Computed values

Within LAK on r2SCAN geometries, an O atom (bonded to 1 Ga and 2 Zn; to 2 Ga and 2 Zn without the defect; 3.20 Å from the defect) at interstitial H (charge -1; as H on metal; nearest metals Zn at 1.6 Å, Ga at 2.4 Å, Ga at 2.6 Å, Zn at 3.3 Å and Zn at 3.4 Å) in amorphous InGaZnO4 (cooled at 270 K/ps) (remark: such values missed their lab check; a learned potential made the glass; usually not the lowest form at this charge; includes a lasting rearrangement of the glass) is found to have a ¹⁷O quadrupolar coupling constant C_Q of -4.91 MHz. Within LAK on r2SCAN geometries, an O atom (bonded to 3 In and 1 Ga at 1.90 to 2.29 Å) in amorphous 2:2:1 indium-gallium-zinc oxide (defect-free, melt-quenched sample 3) (remark: such values missed their lab check; a learned potential made the glass) is found to have a ¹⁷O quadrupolar coupling constant C_Q of -1.35 MHz.